Relaxed structures from a DFT study of Al on Ge's site next to C on Ge's site in Ge (Fd-3m); at the measured lattice

They can include metastable forms, forms that only their symmetry keeps from distorting, and reference structures, such as a clean host or a free molecule. Many lattices were held, and may come from another functional. Learned potentials proposed many of the starting structures, and made any amorphous part.

A supercell with the defect (1 Al, 1 C and 62 Ge atoms, charge -1), relaxed in r2SCAN:
64
Lattice="-11.3141 0.0001 0 -0.0001 11.3155 0 0 0 -11.3156" pbc="T T T"
Al -10.869 0.446 -10.849
Ge -1.928 9.387 -10.832
Ge -4.959 0.704 -10.607
Ge -7.818 3.497 -10.623
Ge -2.126 3.528 -10.58
Ge -10.61 6.356 -10.607
Ge -4.927 6.388 -10.622
Ge -7.786 9.19 -10.58
Ge -0.685 2.046 -9.287
Ge -0.682 7.86 -9.263
Ge -9.269 10.631 -9.287
Ge -3.455 10.634 -9.263
Ge -6.375 2.119 -9.193
Ge -9.195 4.939 -9.193
Ge -3.539 4.963 -9.201
Ge -6.352 7.777 -9.201
Ge -7.818 0.684 -7.818
Ge -2.112 0.744 -7.787
Ge -10.631 3.496 -7.818
Ge -4.951 3.536 -7.78
Ge -7.779 6.364 -7.78
Ge -2.11 6.401 -7.819
Ge -10.571 9.203 -7.787
Ge -4.914 9.205 -7.819
Ge -9.197 2.118 -6.38
Ge -3.54 2.114 -6.357
Ge -6.367 4.947 -6.367
Ge -0.702 4.952 -6.369
Ge -9.2 7.775 -6.357
Ge -3.532 7.783 -6.377
Ge -6.363 10.613 -6.369
Ge -0.703 10.613 -6.382
Ge -7.782 3.533 -4.951
Ge -4.952 6.363 -4.955
Ge -2.121 9.194 -4.96
Ge -10.608 0.707 -4.948
Ge -4.926 0.705 -4.922
Ge -2.122 3.503 -4.919
Ge -10.61 6.389 -4.922
Ge -7.812 9.193 -4.919
Ge -6.363 2.11 -3.533
Ge -0.701 2.065 -3.471
Ge -3.538 4.944 -3.532
Ge -9.204 4.952 -3.533
Ge -6.371 7.777 -3.532
Ge -0.718 7.833 -3.486
Ge -9.249 10.615 -3.471
Ge -3.482 10.598 -3.486
Ge -7.795 0.733 -2.109
Ge -10.581 3.52 -2.109
Ge -4.92 3.496 -2.116
Ge -7.818 6.395 -2.116
Ge -2.123 6.361 -2.122
Ge -4.955 9.192 -2.122
Ge -1.942 0.492 -1.939
Ge -10.822 9.374 -1.939
C -0.728 10.587 -0.761
Ge -9.28 2.035 -0.661
Ge -3.468 2.054 -0.69
Ge -6.371 4.944 -0.705
Ge -0.711 4.935 -0.709
Ge -9.261 7.847 -0.69
Ge -3.479 7.836 -0.717
Ge -6.38 10.605 -0.709

A supercell with the defect (1 Al, 1 C and 62 Ge atoms, charge -1), relaxed in HSE06:
64
Lattice="-11.3141 0.0001 0 -0.0001 11.3155 0 0 0 -11.3156" pbc="T T T"
Al -10.875 0.439 -10.854
Ge -1.926 9.39 -10.836
Ge -4.958 0.704 -10.607
Ge -7.817 3.497 -10.622
Ge -2.125 3.528 -10.581
Ge -10.61 6.357 -10.607
Ge -4.927 6.388 -10.622
Ge -7.786 9.19 -10.581
Ge -0.685 2.045 -9.287
Ge -0.683 7.862 -9.266
Ge -9.269 10.631 -9.287
Ge -3.453 10.633 -9.266
Ge -6.374 2.12 -9.193
Ge -9.194 4.941 -9.193
Ge -3.538 4.963 -9.201
Ge -6.352 7.777 -9.201
Ge -7.818 0.685 -7.818
Ge -2.113 0.742 -7.787
Ge -10.63 3.496 -7.818
Ge -4.95 3.536 -7.779
Ge -7.779 6.365 -7.779
Ge -2.11 6.401 -7.819
Ge -10.572 9.203 -7.787
Ge -4.914 9.205 -7.819
Ge -9.195 2.119 -6.379
Ge -3.539 2.115 -6.357
Ge -6.367 4.948 -6.367
Ge -0.702 4.952 -6.37
Ge -9.2 7.776 -6.357
Ge -3.532 7.784 -6.377
Ge -6.363 10.613 -6.37
Ge -0.703 10.613 -6.382
Ge -4.952 6.363 -4.954
Ge -2.121 9.194 -4.959
Ge -10.608 0.707 -4.948
Ge -4.926 0.704 -4.922
Ge -7.782 3.533 -4.95
Ge -2.121 3.502 -4.917
Ge -10.611 6.389 -4.922
Ge -7.813 9.194 -4.917
Ge -6.362 2.111 -3.533
Ge -0.701 2.063 -3.468
Ge -3.537 4.944 -3.533
Ge -9.204 4.953 -3.533
Ge -6.371 7.778 -3.533
Ge -0.717 7.834 -3.486
Ge -9.252 10.614 -3.468
Ge -3.481 10.599 -3.486
Ge -7.795 0.733 -2.109
Ge -10.581 3.52 -2.109
Ge -4.919 3.495 -2.115
Ge -7.819 6.397 -2.115
Ge -2.123 6.361 -2.122
Ge -4.954 9.192 -2.122
Ge -1.938 0.486 -1.935
Ge -10.828 9.377 -1.935
C -0.736 10.579 -0.766
Ge -9.279 2.035 -0.661
Ge -3.464 2.052 -0.691
Ge -6.371 4.944 -0.705
Ge -0.71 4.935 -0.71
Ge -3.478 7.838 -0.717
Ge -9.262 7.851 -0.691
Ge -6.379 10.606 -0.71

A supercell with the defect (1 Al, 1 C and 62 Ge atoms, charge -1), relaxed in PBEsol:
64
Lattice="-11.3141 0.0001 0 -0.0001 11.3155 0 0 0 -11.3156" pbc="T T T"
Al -10.884 0.43 -10.858
Ge -1.922 9.394 -10.84
Ge -4.96 0.703 -10.608
Ge -7.817 3.497 -10.618
Ge -2.125 3.527 -10.578
Ge -10.612 6.355 -10.608
Ge -4.928 6.387 -10.627
Ge -7.787 9.19 -10.579
Ge -0.678 2.043 -9.292
Ge -0.678 7.867 -9.268
Ge -9.271 10.637 -9.292
Ge -3.448 10.637 -9.268
Ge -6.372 2.12 -9.191
Ge -9.194 4.943 -9.191
Ge -3.539 4.965 -9.203
Ge -6.35 7.776 -9.203
Ge -7.821 0.686 -7.819
Ge -2.11 0.747 -7.787
Ge -10.628 3.494 -7.819
Ge -4.948 3.537 -7.778
Ge -7.778 6.367 -7.778
Ge -2.108 6.404 -7.823
Ge -10.567 9.206 -7.787
Ge -4.911 9.207 -7.823
Ge -9.196 2.119 -6.377
Ge -3.539 2.115 -6.355
Ge -6.367 4.948 -6.367
Ge -0.703 4.951 -6.372
Ge -9.2 7.777 -6.355
Ge -3.531 7.784 -6.379
Ge -6.364 10.613 -6.372
Ge -0.701 10.614 -6.384
Ge -4.951 6.364 -4.955
Ge -2.121 9.194 -4.961
Ge -10.609 0.706 -4.945
Ge -4.928 0.704 -4.923
Ge -7.781 3.534 -4.949
Ge -2.121 3.503 -4.915
Ge -10.61 6.387 -4.923
Ge -7.812 9.194 -4.915
Ge -6.364 2.109 -3.532
Ge -0.703 2.063 -3.465
Ge -3.539 4.945 -3.531
Ge -9.206 4.951 -3.532
Ge -6.369 7.777 -3.531
Ge -0.716 7.833 -3.488
Ge -9.251 10.612 -3.465
Ge -3.482 10.599 -3.488
Ge -7.799 0.735 -2.104
Ge -10.579 3.516 -2.104
Ge -4.917 3.492 -2.115
Ge -7.823 6.398 -2.115
Ge -2.123 6.361 -2.121
Ge -4.954 9.192 -2.121
Ge -1.941 0.485 -1.937
Ge -10.83 9.374 -1.937
C -0.736 10.58 -0.775
Ge -3.463 2.05 -0.689
Ge -6.373 4.942 -0.707
Ge -0.711 4.933 -0.71
Ge -3.475 7.84 -0.715
Ge -9.265 7.852 -0.689
Ge -6.382 10.605 -0.71
Ge -9.283 2.031 -0.645

A supercell with the defect (1 Al, 1 C and 62 Ge atoms, charge -1), relaxed in RPBE:
64
Lattice="-11.3141 0.0001 0 -0.0001 11.3155 0 0 0 -11.3156" pbc="T T T"
Al -10.886 0.428 -10.858
Ge -1.923 9.393 -10.836
Ge -4.959 0.703 -10.608
Ge -7.819 3.495 -10.618
Ge -2.123 3.526 -10.578
Ge -10.611 6.356 -10.608
Ge -4.929 6.386 -10.628
Ge -7.788 9.193 -10.578
Ge -0.67 2.037 -9.298
Ge -0.681 7.867 -9.267
Ge -9.278 10.645 -9.298
Ge -3.448 10.635 -9.267
Ge -6.372 2.12 -9.19
Ge -9.194 4.943 -9.19
Ge -3.539 4.964 -9.202
Ge -6.351 7.777 -9.202
Ge -7.823 0.685 -7.821
Ge -2.108 0.749 -7.789
Ge -10.629 3.492 -7.821
Ge -4.948 3.537 -7.778
Ge -7.778 6.367 -7.778
Ge -2.107 6.405 -7.824
Ge -10.566 9.208 -7.789
Ge -4.91 9.208 -7.824
Ge -9.196 2.119 -6.377
Ge -3.538 2.115 -6.355
Ge -6.367 4.948 -6.366
Ge -0.705 4.949 -6.374
Ge -9.199 7.777 -6.355
Ge -3.532 7.784 -6.378
Ge -6.366 10.611 -6.374
Ge -0.702 10.614 -6.384
Ge -4.951 6.364 -4.955
Ge -2.12 9.195 -4.961
Ge -10.609 0.706 -4.945
Ge -4.929 0.702 -4.924
Ge -7.781 3.534 -4.949
Ge -2.12 3.503 -4.915
Ge -10.613 6.386 -4.924
Ge -7.811 9.196 -4.915
Ge -6.365 2.109 -3.531
Ge -0.704 2.064 -3.465
Ge -3.539 4.946 -3.531
Ge -9.206 4.95 -3.531
Ge -6.369 7.776 -3.531
Ge -0.713 7.834 -3.488
Ge -9.251 10.611 -3.465
Ge -3.481 10.602 -3.488
Ge -7.801 0.737 -2.102
Ge -10.577 3.514 -2.102
Ge -4.917 3.492 -2.114
Ge -7.822 6.398 -2.114
Ge -2.123 6.362 -2.122
Ge -4.953 9.193 -2.122
Ge -1.941 0.489 -1.938
Ge -10.825 9.375 -1.938
C -0.733 10.583 -0.771
Ge -3.462 2.051 -0.691
Ge -6.375 4.94 -0.708
Ge -0.711 4.933 -0.711
Ge -3.475 7.84 -0.712
Ge -9.264 7.853 -0.691
Ge -6.382 10.605 -0.711
Ge -9.291 2.023 -0.636
